- AcPuO4(OH)2 (P-1): r2SCAN shifted to the HSE06 gap threshold energy for direct absorption of 1 per micrometer 3.58 eV, calculated absorption onset energy minus bandgap 0.17 eV, threshold energy for direct absorption of 10 per micrometer 3.86 eV, direct optical absorption coefficient α at λ = 589 nm 0.00 per μm, ideal PCE at 0.5 μm absorber thickness (direct transitions only) 1.0 %